| Formula | Symmetry | System | Method | Remark | Result |
|---|---|---|---|---|---|
| NiAl4(110) slab | I4/mmm | 5.9 Å film | optB86b-vdW | doubtful | D(E) averaged from about 0.2 eV below to about 0.2 eV above E_F 0.461 states/eV per atom |
| Zr4BN2 | Cmcm | O atom occupying a N lattice site, 1 in 12 | r²SCAN | - | D(E) averaged from about 0.4 eV below to about 0.4 eV above E_F 0.380 states/eV per atom |
| Ca3IrAl3Si2 | P-62m | - | rVV10 | doubtful | D(E) averaged from about 0.2 eV below to about 0.2 eV above E_F 0.685 states/eV per atom |
| HfZr2V2N5 | R-3m | neutral N-site vacancy (next to 3 Hf and 3 V), 40-atom cell | r²SCAN | doubtful | mean radial shift ⟨Δr⟩ of the defect's first neighbours (negative if inward) 0.020 angstrom; largest displacement of a host atom 0.038 angstrom |
| SrCaHgP2 | Cmc21 | neutral Hg antisite on the Ca site, 30-atom cell, from the pure elements | MACE-MPA-0 (machine-learned potential) | - | defect formation enthalpy ΔH_f 3.10 eV |
| CsNiC3N3S3 | P21/c | neutral C-site vacancy (site 3 of 3), 44-atom cell | r²SCAN | doubtful: the cell isn't fully relaxed | cell spin magnetic moment 8 Bohr magnetons; largest local magnetic moment (spin contribution) 1.602 Bohr magnetons |
| RhPt | P4/nmm | neutral Rh vacancy, 32-atom cell | r²SCAN | - | D(E) averaged from about 0.4 eV below to about 0.4 eV above E_F 1.359 states/eV per atom |
| Mg7PTe8 | Fmm2 | close pair | GGA-PBEsol | - | pair binding energy (negative = bound) -1.153 eV |
| GaAlN2(010) slab | Cm | 4.7 Å film | GGA-PBEsol | - | calculated direct band gap 1.649 eV |
| trirutile Ta2VO6 | - | P atom occupying an O lattice site (site 2 of 2), 1 in 24 | r²SCAN | not the ground state | cell parameter a 4.785 angstrom; unit-cell parameter c 9.234 angstrom; mean dopant-site bond length (CN = 3) 2.361 angstrom; change in average atomic volume 1.940 % |
| HgGa2Te2Se2 | P1 | - | vdW-DF3-opt1 | doubtful: it includes the strain energy of another functional's geometry | enthalpy of formation -0.34 eV atom⁻¹ |
| Y6Cu6TeSe2 | P-62m | - | PET-OMAD-S (machine-learned potential) | - | enthalpy of formation -0.80 eV atom⁻¹ |
| YRhAuAg | Pmmm | Li atom occupying an Ag lattice site, 1 in 8 | r²SCAN | - | cell parameter a 3.991 angstrom; lattice constant b 4.096 angstrom; unit-cell parameter c 4.425 angstrom; mean dopant-site bond length (CN = 12) 2.932 angstrom; change in average atomic volume -0.364 % |
| HfSnO4 | P-421m | Ga substituting for Sn, 1 in 4 | r2SCAN+D3(BJ)-ATM | - | calculated maximum bandgap in the neighbourhood of the Fermi energy 3.487 eV; calculated energy gap between occupied and unoccupied states 0.000 eV |
| Ti2Ni2Sn(100) slab | P42/mnm | 6.7 Å film | DFT-LDA | doubtful: it includes the strain energy of another functional's geometry | surface energy γ 2.22 J/m² |
| Sr3Ir4Sn4 | I-42m | neutral H interstitial defect, 33-atom cell | GGA-PBEsol | - | D(E) averaged from about 0.4 eV below to about 0.4 eV above E_F 0.438 states/eV per atom |
| BaSr2Pd | Cmcm | Na atom occupying a Sr lattice site, 1 in 12 | HSE | - | D(E) averaged from about 0.4 eV below to about 0.4 eV above E_F 0.578 states/eV per atom |
| Nb5V | C2/m | (110) surface, 6.1 Å film | r2SCAN+SOC | doubtful: it includes the strain energy of another functional's geometry | surface energy γ 2.53 J/m² |
| KBiSeTe | R3m | - | GAM | without LO-TO splitting | highest phonon wavenumber at q = 0 (without LO–TO splitting) 126 cm⁻¹ |
| Hf2NbCN2 | I4mm | Zr substituting for Hf (next to 4 C and 2 N), 1 in 10 | SCAN | - | D(E) averaged from about 0.4 eV below to about 0.4 eV above E_F 0.300 states/eV per atom |
| Y6PdCu5(010) slab | Cmmm | 14.6 Å film | r²SCAN | - | mean nearest-neighbour (NN) spacing 2.860 angstrom; vertical distance between the film's topmost and bottommost nuclei 12.41 angstrom; shortest nearest-neighbor distance 2.805 angstrom |
| SiSn | Pmna | Ga substituting for Sn, 1 in 16 | MS-B86bl | - | D(E) averaged from about 0.4 eV below to about 0.4 eV above E_F 0.091 states/eV per atom |
| Mg5RhHg | C2/m | - | SOGGA | - | V/N 19.9 Å³/atom |
| L12 CoPt3(111) slab | - | 6.6 Å film | r²SCAN | doubtful | total magnetic moment per atom 0.79 Bohr magnetons per atom |